PBEsol gives orthorhombic Cr<sub>4</sub>N (space group Cmmm) (at 5 GPa) a volume per atom of 10 Å3/atom.
LC-ωPBE predicts that Ga4GeSb2Te (space group I-42m) has a calculated minimum direct energy gap of 4.875 eV.
ωB97X gives Kr (space group Pm-3n) (at 1.5 GPa) a calculated minimum direct energy gap of 12.78 eV. Experiment gives Kr (solid, Fm-3m) at ambient pressure a band gap of 11.61 eV.
AM05 predicts that rhombohedral ordered In<sub>0.8</sub>Al<sub>0.2</sub>As (space group R3m) has a volume per atom of 27 Å3/atom.